Calculated properties

With HSE06 on r2SCAN geometries, we obtain for an O atom (neighbours Ga at 1.83 Å (which has 3 O), Zn at 1.95 Å (4 O), In at 2.16 Å (5 O); 3.12 Å from the defect) at an O vacancy (charge +1; the missing O was bonded to 2 Ga and 1 Zn; nearest metals Ga at 1.9 Å, Zn at 2.0 Å, Ga at 2.2 Å, Ga at 3.7 Å and Zn at 3.9 Å) in a-InGaZnO (In:Ga:Zn = 1:3:2) (remark: not checked against measurements; a learned potential made the glass; this form is never the stable one in HSE06) an isotropic ¹⁷O hyperfine coupling of -31.4 MHz, a principal ¹⁷O hyperfine value (smallest in size) of -19.4 MHz, a principal ¹⁷O hyperfine value (middle in size) of -20.0 MHz and a principal ¹⁷O hyperfine value (largest in size) of -54.7 MHz. Calculations on SiMe3(NMe2) adsorbed on Ir(111), with a quarter layer of O in fcc hollows (2×2) (coverage 0.98 per nm², intact) with rev-vdW-DF2 (remark: at best metastable, as a reacted form is lower in r2SCAN+rVV10) yield a shortest bond from adsorbate H to surface Ir of 1.82 Å. Calculations on acetylacetonate release AlH(acac)* → AlH* + acac* on molybdenum (110) (acac: acetylacetonate) with optB88-vdW//rev-vdW-DF2 (remark: this method puts whole depositions too far uphill) yield a reaction energy (each species adsorbed separately) of 0.26 eV. With ωB97M-V/SMD//B3LYP-D4, we obtain for the fourth transition state in the aqueous cleavage of the Si-N bond of Si(NH2)3-N(SiH3)2 (a cluster model of silicon nitride) by water (helped by HF) (3 further explicit waters, etchant at 1 mol/L, associative path; at this point: Si-O forms) a Si-N Wiberg bond order (bond to the leaving group) of 0.66, an intrinsic atomic orbital charge on the central Si of 1.71 e, an intrinsic atomic orbital charge on the leaving N of -1.32 e and a Si-O Wiberg bond order (forming bond) of 0.22. Calculations on a free-standing (101) film of 3 cation layers cut from rutile (P42/mnm) TiO2 (bare) with PBEsol on r2SCAN+rVV10 geometries (remark: not checked against measurements; these methods wrongly put other TiO2 phases below rutile) yield an energy relative to the bulk rutile (P42/mnm) phase of 660.5 meV per cation. Calculations on an m-Hf0.5Zr0.5O2 (-111) slab in vacuum (P21/c, 3 cation layers) (Hf and Zr in alternate planes, in-plane lattice relaxed, with areas as cut, bare) with r2SCAN+rVV10 (remark: the same calculation in HSE06 missed its lab check; the k-mesh can miss a band edge) yield an ionisation energy (from the bulk band edge, mean of both faces) of 7.21 eV. With r2SCAN, we obtain for the asymmetric 30.0° tilt grain boundary about [0001], (1 -2 1 0)/(1 -1 0 0) in hcp Ru an excess volume per area of 0.32 Å and a shortest Ru-Ru distance of 2.37 Å. Calculations on the γ-line for a rigid shift of 1/2[1-10] on the (111) plane of ZnSe (#216) (in the shuffle set, under 2% tensile biaxial strain in the plane) with PBEsol on r2SCAN geometries (remark: not checked against measurements) yield a unstable stacking fault energy (also relaxed sideways) of 736 mJ/m². Calculations on diffusion of the Al vacancy along the Σ5 (210)[001] symmetric tilt grain boundary in L12 Al3Sc with RPBE (remark: not checked against measurements) yield a segregation energy from the same defect in bulk Al3Sc (negative if bound) of -0.74 eV. With HSE06 (relaxed in HSE06), we obtain for a peroxide defect formed by hole self-trapping (charge state +2) in amorphous In-Ga-Zn-O (In:Ga:Zn = 1:3:6) (on atoms within a few Å of an O site at the top of the valence band, originally bonded to Zn at 1.87 Å, Zn at 1.91 Å, Zn at 1.92 Å) (remark: a learned potential made the glass; not checked against measurements, and a related check on crystals missed; one site in one model) an effective correlation energy U of 0.35 eV. With PBE0-D3(BJ)//ωB97X-D3(BJ), we obtain for the gas-phase ion-pair formation e⁻ + InMeBr2 → InMeBr⁺ + Br⁻ + e⁻ (remark: not checked against measurements) a thermochemical threshold energy at 0 K of 6.96 eV. With ωB97M-V//ωB97X-D3(BJ), we obtain for the IrF(OH) + F⁺ + 2e⁻ channel in the electron ionization of gas-phase IrF2(OH) (remark: not checked against measurements) a thermochemical threshold energy at 0 K of 20.80 eV.